an N vacancy in a stack of orthorhombic Hf0.5Zr0.5O2 between TiN(111) electrodes with 5.6 more O per nm² (at a depth of 1.1 Å into the electrode from interface 1, bonded to 6 Ti, 6.3×10¹³ cm⁻²) was studied in DFT (r2SCAN) (remark: one site in one model; the oxide holds a little charge at the Fermi level; only its sign was checked against measurements), where its ΔΦe, positive for increasing effective work function equals 0.02 eV.

Within DFT (PBEsol), F substituting for O in a stack of amorphous ZrO2 sandwiched between TiN(001) electrodes, with 5.2 nm⁻² of excess O (distance to the outermost electrode plane 1.9 Å, interface 1, neighbours: 1 Ti, 2 Zr, sheet density 8.6×10¹³ cm⁻²) (remark: one site in one model; only its sign was checked against measurements) is found to have a ΔΦe, positive for increasing effective work function of -0.12 eV.

interstitial N in a stack of amorphous HfO2 sandwiched between TiN(001) electrodes (2.2 angstrom from the electrode's outer atomic plane at interface no. 1, 8.6×10¹³ per square centimetre) was studied in LAK (remark: one site in one model; the defect moves or rebonds away from this site; includes a wider rearrangement of the stack; only its sign was checked against measurements), where its ΔΦe, positive for increasing effective work function equals 0.68 eV.

O_N in the TaN(001)/a-HfO2/TaN(001) stack (electrode termination layer at interface 1, bonded to 1 Hf and 5 Ta atoms, sheet density 8.0×10¹³/cm²) was studied in DFT (r2SCAN) (remark: one site in one model; only its sign was checked against measurements), where its ΔΦe, positive for increasing effective work function equals -0.07 eV.

O_i in the Mo(110)/a-Al2O3/Mo(110) stack with 6.2 excess O per nm² (1.1 angstrom from the electrode's outer atomic plane at interface no. 2, 8.9×10¹³ per square centimetre) was studied in LAK (remark: one site in one model; only its sign was checked against measurements), where its ΔΦe, positive for increasing effective work function equals 0.44 eV.

Within DFT (PBEsol), substitutional Cl at the O site in an amorphous Al2O3 stack between W(110) electrodes with 6.2 extra O/nm² (distance to the outermost electrode plane 1.8 Å, interface 1, neighbours: 1 Al, 3 W, sheet density 8.8×10¹³ cm⁻²) (remark: one site in one model; the defect moves or rebonds away from this site; includes a wider rearrangement of the stack; another form of the defect shifts it differently; only its sign was checked against measurements) is found to have a ΔΦe, positive for increasing effective work function of 0.71 eV.

Within DFT (PBEsol), interstitial H in a stack of amorphous Al2O3 sandwiched between TiN(001) electrodes (1.1 angstrom from the electrode's outer atomic plane at interface no. 1, 8.6×10¹³ per square centimetre) (remark: one site in one model; only its sign was checked against measurements) is found to have a ΔΦe, positive for increasing effective work function of -0.07 eV.

F on O's site in a stack of monoclinic HfO2(010) between Pt(111) electrodes (distance to the outermost electrode plane 2.4 Å, interface 1, neighbours: 2 Hf, 1 Pt, sheet density 9.4×10¹³ cm⁻²) was studied in DFT (r2SCAN) (remark: one site in one model; only its sign was checked against measurements), where its ΔΦe, positive for increasing effective work function equals -0.13 eV.